clean TiN(100), reaction [C5H4N]* + Mo(NtBu)2(NMe2)2 → NMe2* + [C5H4N]Mo(NtBu)2(NMe2)* (Mo(NtBu)2(NMe2)2 = bis(tert-butylimido)bis(dimethylamido)molybdenum) at a full inhibitor layer of pyridine (bound by pyridine → C5H4N* + ½ H2; 4.5 per nm²), less one molecule per cell,, 1.78 nm² cell, gas at 10 Pa by transition-state theory on r2SCAN+rVV10 (remark: not checked against measurements; from a constrained structure, not a true saddle; with estimated vibrations) → log10 of the prefactor of the reaction from the adsorbed state in s⁻¹ at 250 °C 8.6, log10(k/s⁻¹) from the adsorbed state at 250 °C -29.5
amorphous Si$_3$N$_4$ slab terminated by F (4.3 per nm²) and NH (4.3 per nm²), reaction F* + Hf(NMe2)4 → NMe2* + HfF(NMe2)3 (Hf(NMe2)4 = tetrakis(dimethylamido)hafnium), 1.16 nm² cell, gas at 10 Pa by transition-state theory on r2SCAN+rVV10 (remark: this method missed its lab check on sticking probabilities; its edge-sharing tetrahedra may be unusually reactive; one patch of a glass that a learned potential made; the slab has a lower form; with estimated vibrations) → log10 of the prefactor of the reaction from the adsorbed state in s⁻¹ at 250 °C 12.7, log10(k/s⁻¹) from the adsorbed state at 250 °C 2.8
amorphous SiO$_2$ with 4.1×10¹⁴ OH/cm², reaction O-[C3H9Si]* + Hf(MeCp)2Me(OMe) → O-Hf(MeCp)2(OMe)* + [C3H9Si]Me (Hf(MeCp)2Me(OMe) = methoxo(methyl)bis(methylcyclopentadienyl)hafnium) at a full inhibitor layer of (dimethylamino)trimethylsilane (bound by SiMe3(NMe2) + H* → SiC3H9* + C2H7N; 2.8 per nm²), less one molecule per cell,, 1.45 nm² cell, gas at 10 Pa by transition-state theory on r2SCAN+rVV10 (remark: not checked against measurements; an unconfirmed saddle; one patch of a glass that a learned potential made; the slab has a lower form; with estimated vibrations) → log10 of the prefactor of the reaction from the adsorbed state in s⁻¹ at 250 °C 10.8, log10(k/s⁻¹) from the adsorbed state at 250 °C -11.9
bare Ru(0001), reaction [C11H19O2]* + Ru(tmm)(CO)3 → [C11H19O2]Ru(tmm)(CO)2* + CO (Ru(tmm)(CO)3 = tricarbonyl(trimethylenemethane)ruthenium) at a full inhibitor layer of 2,2,6,6-tetramethyl-3,5-heptanedione (enol) (bound by Hthd → C11H19O2* + ½ H2; 1.9 per nm²), 1.57 nm² cell, gas at 10 Pa by transition-state theory on r2SCAN+rVV10 (remark: not checked against measurements; an unconfirmed saddle; with estimated vibrations) → log10 of the prefactor of the reaction from the adsorbed state in s⁻¹ at 250 °C 12.5, log10(k/s⁻¹) from the adsorbed state at 250 °C -8.4
Mo(110), with half a layer of O in threefold hollows (2×1), reaction aniline → NHPh* + H* (by N-H scission, with the H going to the surface's O), 1.12 nm² cell, gas at 10 Pa by transition-state theory on r2SCAN+rVV10 (remark: this method missed its lab check on sticking probabilities; with estimated vibrations) → log10 of the prefactor of the reaction from the adsorbed state in s⁻¹ at 250 °C 12.7, log10(k/s⁻¹) from the adsorbed state at 250 °C 6.0
clean W(110), reaction MoO2Cl2 → MoO2Cl* + Cl* at a full inhibitor layer of 3-hexyne (bound by hexyne → C6H9* + ½ H2; 3.4 per nm²), 1.48 nm² cell, gas at 10 Pa by transition-state theory on r2SCAN+rVV10 (remark: not checked against measurements; from a constrained structure, not a true saddle; the top may be a constrained point on the way into the layer; with estimated vibrations) → log10 of the prefactor of the reaction from the adsorbed state in s⁻¹ at 400 °C 12.2, log10(k/s⁻¹) from the adsorbed state at 400 °C 8.2
clean Cu(111), reaction [C5H4N]* + Ru(EtCp)2 → EtCp* + [C5H4N]Ru(EtCp)* (Ru(EtCp)2 = bis(ethylcyclopentadienyl)ruthenium) at a full inhibitor layer of pyridine (bound by pyridine → C5H4N* + ½ H2; 4.7 per nm²), less one molecule per cell,, 1.48 nm² cell, gas at 10 Pa by transition-state theory on r2SCAN+rVV10 (remark: not checked against measurements; from a constrained structure, not a true saddle; with estimated vibrations) → log10 of the prefactor of the reaction from the adsorbed state in s⁻¹ at 250 °C 13.9, log10(k/s⁻¹) from the adsorbed state at 250 °C -33.1
amorphous TiO$_2$ with 4.1×10¹⁴ OH/cm², reaction O-[C3H9Si]* + Ti(NMe2)4 → O-Ti(NMe2)3* + [C3H9Si]NMe2 (Ti(NMe2)4 = tetrakis(dimethylamido)titanium) at a full inhibitor layer of (dimethylamino)trimethylsilane (bound by SiMe3(NMe2) + H* → SiC3H9* + C2H7N; 3.4 per nm²), less one molecule per cell,, 1.46 nm² cell, gas at 10 Pa by transition-state theory on r2SCAN+rVV10 (remark: not checked against measurements; one patch of a glass that a learned potential made; with estimated vibrations) → log10 of the prefactor of the reaction from the adsorbed state in s⁻¹ at 250 °C 10.5, log10(k/s⁻¹) from the adsorbed state at 250 °C -9.9
amorphous HfO$_2$ with 6.7×10¹⁴ OH/cm², reaction [C5H13O2Si]* + Ru(tmm)(CO)3 → [C5H13O2Si]Ru(tmm)(CO)2* + CO (Ru(tmm)(CO)3 = tricarbonyl(trimethylenemethane)ruthenium) at a full inhibitor layer of trimethoxy(propyl)silane (bound by Si(nPr)(OMe)3 + H* → SiC5H13O2* + CH4O; 2.5 per nm²), less one molecule per cell,, 1.19 nm² cell, gas at 10 Pa by transition-state theory on r2SCAN+rVV10 (remark: not checked against measurements; an unconfirmed saddle; one patch of a glass that a learned potential made; with estimated vibrations) → log10 of the prefactor of the reaction from the adsorbed state in s⁻¹ at 250 °C 11.9, log10(k/s⁻¹) from the adsorbed state at 250 °C -5.1
OH-terminated disordered RuO$_2$ layer on Ru(0001) at 3.8 OH/nm², modelling native ruthenium oxide, reaction Ru(tmm)(CO)3 → Ru(CO)3* + tmm* (Ru(tmm)(CO)3 = tricarbonyl(trimethylenemethane)ruthenium), 1.57 nm² cell, gas at 10 Pa by transition-state theory on r2SCAN+rVV10 (remark: this method missed its lab check on sticking probabilities; includes a change of the surface's moments; one patch of a glass that a learned potential made; the adsorbed molecule has a nearly broken bond; with estimated vibrations) → log10 of the prefactor of the reaction from the adsorbed state in s⁻¹ at 250 °C 14.5, log10(k/s⁻¹) from the adsorbed state at 250 °C -4.3